{"compound": "a-HfO2 (6.7 OH/nm²)", "system": "bis(tert-butylimido)bis(dimethylamido)molybdenum adsorbed, 2.39 nm² periodic slab model", "method": "r²SCAN+rVV10", "remark": "one patch of a glass that a learned potential made", "shortest adsorbate–surface N–Hf distance (N of the adsorbate, Hf of the surface) [Å]": 2.47, "shortest adsorbate–surface Mo–O distance (Mo of the adsorbate, O of the surface) [Å]": 2.32, "percentage elongation of the most stretched Mo-N bond of the adsorbate [%]": 8, "net Bader charge on the adsorbed molecule [e]": 0.07}